DFT results

Formula	Space group	System	Functional	Remark	ΔE_sub [eV]
Ru-Au-Al compound Ru3AuAl4	#47	substitutional Co impurity at the Ru site (Co(Ru)) (14-fold site), substituted fraction x = 1/12	r²SCAN	-	0.93
GeO5SrZr	#15	substitutional Sn impurity at the Zr site (Sn(Zr)), substituted fraction x = 1/4	LDA	doubtful: it includes the strain energy of another functional's geometry	5.24
BaO9Si4	#188	substitutional Ge impurity at the Si site (Ge(Si)) (6-fold site), substituted fraction x = 1/8	GAM	doubtful: it includes the strain energy of another functional's geometry	2.49
shcherbinaite (O5V2)	-	substitutional Sb impurity at the vanadium site (Sb(V)), substituted fraction x = 1/8	HSE06	doubtful: it includes the strain energy of another functional's geometry	5.00
Pd-In compound Pd2In3	#164	substitutional Fe impurity at the Pd site (Fe(Pd)), substituted fraction x = 1/12	PBEsol	-	1.79
Hf2S5Se3Ti2	#156	substitutional Nb impurity at the Hf site (Nb(Hf)) (site 1 of 2), substituted fraction x = 1/8	r2SCAN+D3(BJ)	-	1.95
ScMnFe4	F-43m	Al substituting for Fe, 1 in 16	BEEF-vdW	doubtful: it includes the strain energy of another functional's geometry	-0.65
wolframite-type MgMoO4	P2/c	Sc substituting for Mg, 1 in 4	LDA	doubtful: it includes the strain energy of another functional's geometry	-1.93
mercury zinc selenide Hg5Zn2Se7	#1	substitutional Sb impurity at the Se site (Sb(Se)) (site 2 of 4), substituted fraction x = 1/14	r²SCAN	-	1.59
AsGaInP	#3	substitutional Pb impurity at the In site (Pb(In)) (site 1 of 2), substituted fraction x = 1/6	PBEsol	doubtful	1.29
AlC2GeMo4	#187	substitutional Pb impurity at the Ge site (Pb(Ge)), substituted fraction x = 1/4	r²SCAN	-	1.53
Mg2LaAg	F-43m	K substituting for La, 1 in 8	r2SCAN+D3(BJ)	-	2.15